Calculated properties

ThSb (space group Fm-3m) by r2SCAN+rVV10 → total magnetic moment per atom 0.00 Bohr magnetons per atom
rhombohedral LaAlO3 (space group No. 167) by hybrid DFT (HSE06) → total magnetic moment per atom 0.00 Bohr magnetons per atom
tetragonal Cu3CdAs4 (space group No. 121) by r2SCAN+rVV10 → total magnetic moment per atom 0.00 Bohr magnetons per atom
TbTiTaN4 (space group Cmc21) by DFT (r2SCAN) (remark: 4f moments left out) → total magnetic moment per atom 0.00 Bohr magnetons per atom
orthorhombic Ti4C (space group No. 64) by DFT (r2SCAN) → total magnetic moment per atom 0.00 Bohr magnetons per atom
tetragonal RbN (space group No. 141) by DFT (r2SCAN) → total magnetic moment per atom 0.00 Bohr magnetons per atom
hexagonal TaPt2B (space group No. 180) by DFT (r2SCAN) → total magnetic moment per atom 0.00 Bohr magnetons per atom
tetragonal K2CaZr(C2O4)4·8H2O (space group No. 82) by DFT (r2SCAN) → total magnetic moment per atom 0.00 Bohr magnetons per atom
cubic Gd2Mn2O7 (space group No. 227) by r2SCAN+U → total magnetic moment per atom 1.82 Bohr magnetons per atom
rhombohedral Sr2CuTaO6 (space group No. 148) by PBE0 → total magnetic moment per atom 0.00 Bohr magnetons per atom
orthorhombic CrO3 (space group No. 40) by r2SCAN+U+rVV10 → total magnetic moment per atom 0.00 Bohr magnetons per atom
Ga2SnO3 (space group C2/m) by r2SCAN+rVV10 → total magnetic moment per atom 0.00 Bohr magnetons per atom
orthorhombic Ba3Mo2As4 (space group No. 62) by DFT (r2SCAN) → total magnetic moment per atom 0.00 Bohr magnetons per atom
rhombohedral Sr27Se20S6 (space group No. 166) by r2SCANh → total magnetic moment per atom 0.00 Bohr magnetons per atom
monoclinic Co2O2(TeO3) (space group No. 15) by r2SCAN+rVV10 → total magnetic moment per atom 0.00 Bohr magnetons per atom
GaTi2SbO8 (space group Immm) by r2SCANh → total magnetic moment per atom 0.00 Bohr magnetons per atom
monoclinic Mg3O2(SeO3) (space group No. 13) by r2SCAN+rVV10 → total magnetic moment per atom 0.00 Bohr magnetons per atom
cubic CO (space group No. 198) by r2SCAN+rVV10 → total magnetic moment per atom 0.00 Bohr magnetons per atom
tetragonal ordered Hg0.5Zn0.5As (space group No. 84) by DFT (r2SCAN) → total magnetic moment per atom 0.00 Bohr magnetons per atom
Ac2MoO5 (space group Pnma) by DFT (r2SCAN) → total magnetic moment per atom 0.00 Bohr magnetons per atom
orthorhombic Fe7SiO12 (space group No. 43) by r2SCAN+U (remark: the magnetic order is undecided) → total magnetic moment per atom 0.20 Bohr magnetons per atom
rhombohedral Zr3TaS8 (space group No. 166) by r2SCAN+rVV10 → total magnetic moment per atom 0.00 Bohr magnetons per atom
monoclinic ScFe (space group No. 12) by DFT (r2SCAN) (remark: the magnetic order is undecided) → total magnetic moment per atom 0.85 Bohr magnetons per atom
monoclinic NaMg2Cr2F14 (space group No. 12) by r2SCAN+U (remark: the magnetic order is undecided) → total magnetic moment per atom 0.16 Bohr magnetons per atom